Simulation summary

[r2SCAN meta-GGA] Cu3Hf (space group Pm-3m): density of electronic states g(E) within roughly 0.2 eV on either side of the Fermi level = 0.923 states/eV per atom, average Fermi velocity = 3.774 10⁵ m/s
[HSE12s] AlIn2NSb2 (space group P3m1), pressure: 6 GPa: density of electronic states g(E) within roughly 0.2 eV on either side of the Fermi level = 0.102 states/eV per atom
[revTPSS] W3Mo (space group Pm-3n): density of electronic states g(E) within roughly 0.2 eV on either side of the Fermi level = 0.341 states/eV per atom
[HSE06 hybrid DFT] ZnAg2Ba (space group R-3m): density of electronic states g(E) within roughly 0.2 eV on either side of the Fermi level = 0.460 states/eV per atom, average Fermi velocity = 7.053 10⁵ m/s
[vdW-DF] SnSiP2 (space group I-42d): density of electronic states g(E) within roughly 0.2 eV on either side of the Fermi level = 0.070 states/eV per atom, elastic stiffness c11 = 103.2 GPa, elastic stiffness c12 = 50.44 GPa, elastic stiffness c13 = 36.57 GPa, elastic stiffness c33 = 40.06 GPa, elastic stiffness c44 = 23.80 GPa
[vdW-DF2] PdRh (space group P4/mmm): density of electronic states g(E) within roughly 0.2 eV on either side of the Fermi level = 2.106 states/eV per atom, average Fermi velocity = 2.924 10⁵ m/s
[r2SCAN+D3(BJ)] InCu2Y2 (space group Immm), with the lattice vectors of Y2Ir2In: density of electronic states g(E) within roughly 0.2 eV on either side of the Fermi level = 0.717 states/eV per atom
[HISS] Nb3WSi3Ge (space group Pm): density of electronic states g(E) within roughly 0.2 eV on either side of the Fermi level = 0.345 states/eV per atom
[r2SCAN meta-GGA] TaTiW2 (space group Fm-3m): density of electronic states g(E) within roughly 0.2 eV on either side of the Fermi level = 1.134 states/eV per atom, average Fermi velocity = 5.540 10⁵ m/s, polycrystalline shear modulus in the Voigt-Reuss-Hill approximation = 61.61 GPa, Hill-averaged Young's modulus = 169.5 GPa, elastic stiffness c11 = 308.1 GPa, elastic stiffness c12 = 186.1 GPa
[optB88-vdW] Cu4Ti3Si2 (space group P-62m), with the lattice vectors of Ti3Cu4Ge2: density of electronic states g(E) within roughly 0.2 eV on either side of the Fermi level = 0.561 states/eV per atom
[HSE06 hybrid DFT] Rh4Ta3Hf (space group Cm), under biaxial strain of +0.8% in the (001) plane: density of electronic states g(E) within roughly 0.2 eV on either side of the Fermi level = 0.518 states/eV per atom
[r2SCAN+SOC] AuMgBa2 (space group P4/mmm): density of electronic states g(E) within roughly 0.2 eV on either side of the Fermi level = 0.931 states/eV per atom, average Fermi velocity = 3.956 10⁵ m/s